{"compound": "OH-terminated amorphous HfO₂ (6.7 OH nm⁻²)", "system": "C atom (bonded to 2 H and 2 C; one of 2 alike) of intact adsorbed butanal, adsorbed at a surface density of 0.84 × 10¹⁴ per cm²", "method": "r2SCAN ΔSCF on r2SCAN+rVV10 geometries", "remark": "not checked against measurements; one small patch, and a learned potential made the glass; a bond of the surface opens", "core-level C 1s binding-energy shift (relative to C bonded to 2 H and 2 C in gaseous butanal, a mean over 2 such atoms) [eV]": -1.59, "initial-state part of the C 1s shift (relative to C bonded to 2 H and 2 C in gaseous butanal, a mean over 2 such atoms) [eV]": -0.48, "final-state (screening) part of the C 1s shift (relative to C bonded to 2 H and 2 C in gaseous butanal, a mean over 2 such atoms) [eV]": -1.11}
{"compound": "hydroxylated monoclinic ZrO2(001), with 7.5 bridging OH per nm²", "system": "C atom (in C6H17HfN2O; bonded to 3 H and N; one of 2 alike) of the adsorbed product of the step O-Hf(NEtMe)3* + H2O → O-Hf(NEtMe)2(OH)* + HNEtMe (earlier: Hf(NEtMe)4 binds at O-H and loses NEtMe as HNEtMe), coverage 0.93 per nm²", "method": "HSE06 ΔSCF on r2SCAN+rVV10 geometries", "remark": "not checked against measurements; the product may have lower forms", "core-level C 1s binding-energy shift (relative to C bonded to 3 H and N in gaseous Hf(NEtMe)4, a mean over 4 such atoms) [eV]": -0.61}
{"compound": "hydroxylated wurtzite ZnO(0001), with 5.6 bridging OH per nm²", "system": "C atom (in C4H10AlO; bonded to 3 H and Al) of the adsorbed product of the step O-H* + AlMe2(OiPr) → O-AlMe(OiPr)* + CH4, coverage 0.92 per nm²", "method": "r2SCAN ΔSCF on r2SCAN+rVV10 geometries", "remark": "not checked against measurements; the slab has an unscreened polarization field; the product may have lower forms", "core-level C 1s binding-energy shift (relative to C bonded to 3 H and Al in gaseous AlMe2(OiPr)) [eV]": -2.90, "initial-state part of the C 1s shift (relative to C bonded to 3 H and Al in gaseous AlMe2(OiPr)) [eV]": -1.91, "final-state (screening) part of the C 1s shift (relative to C bonded to 3 H and Al in gaseous AlMe2(OiPr)) [eV]": -0.99}
{"compound": "α-cristobalite SiO₂(101) with 4.9 Q³ silanols/nm²", "system": "C atom (in C6H8Ir; bonded to 2 H and 2 C; one of 2 alike) of the adsorbed product of the step O-H* + Ir(MeCp)(chd) → O-Ir(chd)* + MeCpH (chd = 1,3-cyclohexadiene), adsorbed at a surface density of 0.61 × 10¹⁴ per cm²", "method": "HSE06 ΔSCF on r2SCAN+rVV10 geometries", "remark": "not checked against measurements; the product may have lower forms", "core-level C 1s binding-energy shift (relative to C bonded to 2 H and 2 C in gaseous Ir(MeCp)(chd)) [eV]": 0.53}
{"compound": "bare Ir(111)", "system": "C atom (in C2H6Al; bonded to 3 H and Al, and to Ir of the surface) of the adsorbed product of the step AlHMe2 → AlMe2* + H*, coverage 0.98 per nm²", "method": "r2SCAN ΔSCF on r2SCAN+rVV10 geometries", "remark": "not checked against measurements; the product may have lower forms", "core-level C 1s binding-energy shift (relative to C bonded to 3 H and Al in gaseous AlHMe2, after adding the adsorbate-free surface's work function) [eV]": -0.50, "initial-state part of the C 1s shift (relative to C bonded to 3 H and Al in gaseous AlHMe2, after adding the adsorbate-free surface's work function) [eV]": 2.48, "final-state (screening) part of the C 1s shift (relative to C bonded to 3 H and Al in gaseous AlHMe2, after adding the adsorbate-free surface's work function) [eV]": -2.98}
{"compound": "bare rutile SnO2(110)", "system": "C atom (in C3H9Si; bonded to 3 H and Si; C-Si 1.88 Å) of reacted SiMe3Cl (split into C3H9Si (on O) and Cl (on Sn)), coverage 0.78 per nm²", "method": "HSE06 ΔSCF on r2SCAN+rVV10 geometries", "remark": "not checked against measurements; other products may be lower", "core-level C 1s binding-energy shift (relative to C bonded to 3 H and Si in gaseous SiMe3Cl) [eV]": 0.05}
{"compound": "pristine tantalum (110) substrate", "system": "C atom (bonded to 3 H and C; one of 2 alike) of intact adsorbed acetylacetone (enol), adsorbed at a surface density of 0.81 × 10¹⁴ per cm²", "method": "r2SCAN ΔSCF on r2SCAN+rVV10 geometries", "remark": "not checked against measurements", "core-level C 1s binding-energy shift (relative to C bonded to 3 H and C in gaseous Hacac, a mean over 2 such atoms, after adding the adsorbate-free surface's work function) [eV]": -1.19, "initial-state part of the C 1s shift (relative to C bonded to 3 H and C in gaseous Hacac, a mean over 2 such atoms, after adding the adsorbate-free surface's work function) [eV]": 0.99, "final-state (screening) part of the C 1s shift (relative to C bonded to 3 H and C in gaseous Hacac, a mean over 2 such atoms, after adding the adsorbate-free surface's work function) [eV]": -2.18}
{"compound": "bare Ru(0001)", "system": "C atom (bonded to 3 H and C) of intact adsorbed Si(nPr)(OMe)3, coverage 0.63 per nm²", "method": "r2SCAN ΔSCF on r2SCAN+rVV10 geometries", "remark": "not checked against measurements", "core-level C 1s binding-energy shift (relative to C bonded to 3 H and C in gaseous Si(nPr)(OMe)3, after adding the adsorbate-free surface's work function) [eV]": -0.86, "initial-state part of the C 1s shift (relative to C bonded to 3 H and C in gaseous Si(nPr)(OMe)3, after adding the adsorbate-free surface's work function) [eV]": 1.09, "final-state (screening) part of the C 1s shift (relative to C bonded to 3 H and C in gaseous Si(nPr)(OMe)3, after adding the adsorbate-free surface's work function) [eV]": -1.95}
{"compound": "clean amorphous Al₂O₃", "system": "C atom (bonded to 3 H and C) of intact adsorbed EtSH, adsorbed at a surface density of 0.90 × 10¹⁴ per cm²", "method": "r2SCAN ΔSCF on r2SCAN+rVV10 geometries", "remark": "not checked against measurements; one small patch, and a learned potential made the glass; at best metastable, as a reacted form is lower", "core-level C 1s binding-energy shift (relative to C bonded to 3 H and C in gaseous EtSH) [eV]": 0.07, "initial-state part of the C 1s shift (relative to C bonded to 3 H and C in gaseous EtSH) [eV]": 0.97, "final-state (screening) part of the C 1s shift (relative to C bonded to 3 H and C in gaseous EtSH) [eV]": -0.90}
{"compound": "O(2×1)/Mo(110) with threefold-hollow adsorption at θ_O = 0.5", "system": "C atom (in C11H19O2; bonded to 3 H and C; one of 6 alike) of reacted 2,2,6,6-tetramethyl-3,5-heptanedione (enol) (split into C11H19O2 (on Mo) and H (on O)), adsorbed at a surface density of 0.55 × 10¹⁴ per cm²", "method": "RPBE ΔSCF on r2SCAN+rVV10 geometries", "remark": "not checked against measurements; other products may be lower", "core-level C 1s binding-energy shift (relative to C bonded to 3 H and C in gaseous Hthd, a mean over 6 such atoms, after adding the adsorbate-free surface's work function) [eV]": -0.51}
{"compound": "clean Si(111)-(2×2) adatom–rest-atom surface", "system": "C atom (bonded to 3 H and C; one of 2 alike) of intact adsorbed acetylacetone (enol), adsorbed at a surface density of 0.65 × 10¹⁴ per cm²", "method": "HSE06 ΔSCF on r2SCAN+rVV10 geometries", "remark": "not checked against measurements; the real surface's full reconstruction is left out; at best metastable, as a reacted form is lower", "core-level C 1s binding-energy shift (relative to C bonded to 3 H and C in gaseous Hacac, a mean over 2 such atoms) [eV]": -1.79}
{"compound": "SiO₂ on 4H-SiC(0001) and (000-1) (model 4)", "system": "C atom (bonded to 1 H at 1.09 Å and 3 C at 1.63 to 1.65 Å; bonded to the added H; 0.9 Å into the 4H-SiC from the interface at the Si face (0001) of 4H-SiC) at a regular C-C bond with added 2 H (charge +2; 0.1 Å into the 4H-SiC from the interface at the Si face (0001) of 4H-SiC) in a stack", "method": "PBEsol ΔSCF on HSE06 geometries", "remark": "atoms' shifts narrowly missed their lab check; one small model of the interface; a bond of the stack has broken; the named bond stays whole, and another breaks", "core-level C 1s binding-energy shift (relative to the mean line inside the 4H-SiC without the defect) [eV]": 3.45, "initial-state part of the C 1s shift (relative to the mean line inside the 4H-SiC without the defect) [eV]": 3.05, "final-state (screening) part of the C 1s shift (relative to the mean line inside the 4H-SiC without the defect) [eV]": 0.40}
{"compound": "pristine β-Si₃N₄(101̄0)", "system": "C atom (in C6H17HfN3; bonded to 2 H and N, and to N of the surface) of reacted Hf(NMe2)4 (split into C6H17HfN3 (on N and Si), H (on N) and C2H6N (on Si)), adsorbed at a surface density of 0.76 × 10¹⁴ per cm²", "method": "PBEsol ΔSCF on r2SCAN+rVV10 geometries", "remark": "not checked against measurements; other products may be lower", "core-level C 1s binding-energy shift (relative to C bonded to 3 H and N in gaseous Hf(NMe2)4, a mean over 8 such atoms) [eV]": 1.39}
{"compound": "clean hexagonal La₂O₃(0001)", "system": "C atom (bonded to 3 F and C; one of 2 alike) of intact adsorbed hexafluoroacetylacetone (enol), adsorbed at a surface density of 0.83 × 10¹⁴ per cm²", "method": "PBEsol ΔSCF on r2SCAN+rVV10 geometries", "remark": "not checked against measurements; a little less sure, as it converged slowly", "core-level C 1s binding-energy shift (relative to C bonded to 3 F and C in gaseous Hhfac, a mean over 2 such atoms) [eV]": -2.18}
{"compound": "clean GaAs(110)", "system": "C atom (bonded to 3 H and N; one of 8 alike) of intact adsorbed Zr(NMe2)4, adsorbed at a surface density of 0.74 × 10¹⁴ per cm²", "method": "r2SCAN ΔSCF on r2SCAN+rVV10 geometries", "remark": "not checked against measurements", "core-level C 1s binding-energy shift (relative to C bonded to 3 H and N in gaseous Zr(NMe2)4, a mean over 8 such atoms) [eV]": 0.19, "initial-state part of the C 1s shift (relative to C bonded to 3 H and N in gaseous Zr(NMe2)4, a mean over 8 such atoms) [eV]": 1.40, "final-state (screening) part of the C 1s shift (relative to C bonded to 3 H and N in gaseous Zr(NMe2)4, a mean over 8 such atoms) [eV]": -1.21}
{"compound": "clean C54 TiSi₂(001) surface", "system": "C atom (bonded to O and Co; one of 2 alike) of intact adsorbed dicobalt hexacarbonyl tert-butylacetylene, adsorbed at a surface density of 0.64 × 10¹⁴ per cm²", "method": "RPBE ΔSCF on r2SCAN+rVV10 geometries", "remark": "not checked against measurements; the thin slab distorts; the surface is metastable, as it has a lower form; partly dissociated, with a bond stretched by over 18%", "core-level C 1s binding-energy shift (relative to C bonded to O and Co in gaseous CCTBA, a mean over 6 such atoms, after adding the adsorbate-free surface's work function) [eV]": -3.28}
{"compound": "Ge(100)-(2×1), with one H on each dimer atom", "system": "C atom (in C4H10AlO; bonded to 3 H and Al) of the adsorbed product of the step Ge-H* + AlMe2(OiPr) → Ge-AlMe(OiPr)* + CH4, coverage 0.78 per nm²", "method": "HSE06 ΔSCF on r2SCAN+rVV10 geometries", "remark": "not checked against measurements; the product may have lower forms", "core-level C 1s binding-energy shift (relative to C bonded to 3 H and Al in gaseous AlMe2(OiPr)) [eV]": -1.24}
{"compound": "clean (100) facet of the cubic polymorph of TaN (distorted structure)", "system": "C atom (bonded to H, 2 C and Ru; one of 6 alike) of intact adsorbed Ru(EtCp)2, adsorbed at a surface density of 0.65 × 10¹⁴ per cm²", "method": "r2SCAN ΔSCF on r2SCAN+rVV10 geometries", "remark": "not checked against measurements; the thin slab distorts; the surface is metastable, as it has a lower form; a lower magnetic state wasn't used; partly dissociated, with a bond stretched by over 18%; the slab is probably too thin, so it may be 0.4 eV off; a bond of the surface opens; a charge-transfer final state, so the main line may lie higher", "core-level C 1s binding-energy shift (relative to C bonded to H, 2 C and Ru in gaseous Ru(EtCp)2, a mean over 6 such atoms, after adding the adsorbate-free surface's work function) [eV]": -1.89, "final-state (screening) part of the C 1s shift (relative to C bonded to H, 2 C and Ru in gaseous Ru(EtCp)2, a mean over 6 such atoms, after adding the adsorbate-free surface's work function) [eV]": -1.94}
{"compound": "AlN(0001) with 3/4 ML of F (1 ML = one per top-layer Al atom)", "system": "C atom (in CH3; bonded to 3 H, and to Al of the surface) of reacted InMe3 (split into C2H6In (on Al and F) and CH3 (on Al)), adsorbed at a surface density of 1.00 × 10¹⁴ per cm²", "method": "PBEsol ΔSCF on r2SCAN+rVV10 geometries", "remark": "not checked against measurements; the slab has an unscreened polarization field; other products may be lower", "core-level C 1s binding-energy shift (relative to C bonded to 3 H and In in gaseous InMe3) [eV]": -0.78}
{"compound": "bare MgO(100)", "system": "C atom (bonded to 3 H and C; one of 3 alike) of intact adsorbed AlEt3, coverage 0.71 per nm²", "method": "PBEsol ΔSCF on r2SCAN+rVV10 geometries", "remark": "not checked against measurements", "core-level C 1s binding-energy shift (relative to C bonded to 3 H and C in gaseous AlEt3) [eV]": -1.40}
{"compound": "hydroxylated anatase TiO₂(001) surface (4.7 terminal OH/nm²)", "system": "C atom (in C4H9O; bonded to 3 H and C; one of 3 alike) of the adsorbed product of the step OH* + tBuOH → OtBu* + H2O, adsorbed at a surface density of 0.78 × 10¹⁴ per cm²", "method": "r2SCAN ΔSCF on r2SCAN+rVV10 geometries", "remark": "not checked against measurements; the real surface's full reconstruction is left out; the product may have lower forms", "core-level C 1s binding-energy shift (relative to C bonded to 3 H and C in gaseous tBuOH) [eV]": -0.63, "initial-state part of the C 1s shift (relative to C bonded to 3 H and C in gaseous tBuOH) [eV]": 0.60, "final-state (screening) part of the C 1s shift (relative to C bonded to 3 H and C in gaseous tBuOH) [eV]": -1.23}
{"compound": "bare Cu2O(111)", "system": "C atom (in C4H10Ga; bonded to 2 H, C and Ga; one of 2 alike) of reacted GaEt3 (split into C4H10Ga (on O) and C2H5CuO (with CuO from the slab, with no bond to the surface)), coverage 0.81 per nm²", "method": "r2SCAN ΔSCF on r2SCAN+rVV10 geometries", "remark": "not checked against measurements; another termination may be more stable; the surface is metastable, as it has a lower form; includes a rearrangement of the slab; other products may be lower", "core-level C 1s binding-energy shift (relative to C bonded to 2 H, C and Ga in gaseous GaEt3) [eV]": -0.67, "initial-state part of the C 1s shift (relative to C bonded to 2 H, C and Ga in gaseous GaEt3) [eV]": 0.75, "final-state (screening) part of the C 1s shift (relative to C bonded to 2 H, C and Ga in gaseous GaEt3) [eV]": -1.42}
{"compound": "clean RuAl(110)", "system": "C atom (bonded to 3 C and Ru; C-C 1.41 to 1.49 Å, C-Ru 2.28 Å) of intact adsorbed (2,4-dimethylpentadienyl)(ethylcyclopentadienyl)ruthenium, adsorbed at a surface density of 1.00 × 10¹⁴ per cm²", "method": "r2SCAN ΔSCF on r2SCAN+rVV10 geometries", "remark": "not checked against measurements; partly dissociated, with a bond stretched by over 18%", "core-level C 1s binding-energy shift (relative to C bonded to 3 C and Ru in gaseous Ru(EtCp)(dmpd), 1.42, 1.43, 1.50 and 2.23 Å from its heavy neighbours, after adding the adsorbate-free surface's work function) [eV]": -0.63, "initial-state part of the C 1s shift (relative to C bonded to 3 C and Ru in gaseous Ru(EtCp)(dmpd), 1.42, 1.43, 1.50 and 2.23 Å from its heavy neighbours, after adding the adsorbate-free surface's work function) [eV]": 1.69, "final-state (screening) part of the C 1s shift (relative to C bonded to 3 C and Ru in gaseous Ru(EtCp)(dmpd), 1.42, 1.43, 1.50 and 2.23 Å from its heavy neighbours, after adding the adsorbate-free surface's work function) [eV]": -2.32}
{"compound": "bare β-Ga2O3(010)", "system": "C atom (in C4H10Ga; bonded to 2 H, C and Ga; C-C 1.53 Å, C-Ga 1.98 Å) of reacted GaEt3 (split into C4H10Ga (on O) and C2H5 (on Ga)), coverage 0.73 per nm²", "method": "r2SCAN ΔSCF on r2SCAN+rVV10 geometries", "remark": "not checked against measurements; the surface is metastable, as it has a lower form; other products may be lower", "core-level C 1s binding-energy shift (relative to C bonded to 2 H, C and Ga in gaseous GaEt3) [eV]": 0.70, "initial-state part of the C 1s shift (relative to C bonded to 2 H, C and Ga in gaseous GaEt3) [eV]": 2.00, "final-state (screening) part of the C 1s shift (relative to C bonded to 2 H, C and Ga in gaseous GaEt3) [eV]": -1.30}
{"compound": "pristine cobalt (0001) substrate", "system": "C atom (bonded to 3 H and C; one of 2 alike) of intact adsorbed acetone, adsorbed at a surface density of 1.19 × 10¹⁴ per cm²", "method": "PBEsol ΔSCF on r2SCAN+rVV10 geometries", "remark": "not checked against measurements", "core-level C 1s binding-energy shift (relative to C bonded to 3 H and C in gaseous acetone, after adding the adsorbate-free surface's work function) [eV]": -1.59}
{"compound": "4H-carborundum", "space_group": "P6₃mc", "system": "O-Cl pair (Oᵢ–Cl(C)), 4H polytype, charge +3, on the C site with 4 Si at 1.88 to 1.90 Å, atom: C with 1 O at 1.43 Å and 3 Si at 1.81 to 1.88 Å, 1.4 Å from the defect", "method": "r2SCAN ΔSCF", "remark": "such values missed their lab check", "core-level C 1s binding-energy shift (relative to the same site in the perfect crystal) [eV]": 2.36, "core-level C 1s binding-energy shift (relative to the mean over C's sites in the perfect crystal) [eV]": 2.34, "initial-state part of the C 1s shift (relative to the same site in the perfect crystal) [eV]": 2.16, "final-state (screening) part of the C 1s shift (relative to the same site in the perfect crystal) [eV]": 0.20}
{"compound": "bare bixbyite In2O3(111)", "system": "C atom (bonded to 3 H and N; C-N 1.46 Å; one of 5 alike) of intact adsorbed HfCp(NMe2)3, coverage 0.56 per nm²", "method": "PBEsol ΔSCF on r2SCAN+rVV10 geometries", "remark": "not checked against measurements; at best metastable, as a reacted form is lower", "core-level C 1s binding-energy shift (relative to C bonded to 3 H and N in gaseous HfCp(NMe2)3) [eV]": 0.26}